Calculated properties

- non-crystalline Hf-Lu-Al-O-N (cation ratio Hf:Lu:Al = 50:38:12, N/(N+O) = 0.5): r2SCAN+rVV10 (remark: a learned potential made the glass; this method failed its lab check; its conductivities tend to be low) Allen–Feldman thermal conductivity κ_AF at 300 K 0.707 W/(m·K), α(300 K) 0.303 mm²/s
- non-crystalline zirconium lanthanum oxide (La/(Zr+La) = 0.2): r2SCAN+rVV10 (remark: a learned potential made the glass; this method failed its lab check; its conductivities tend to be low) Allen–Feldman thermal conductivity κ_AF at 300 K 0.932 W/(m·K), α(300 K) 0.385 mm²/s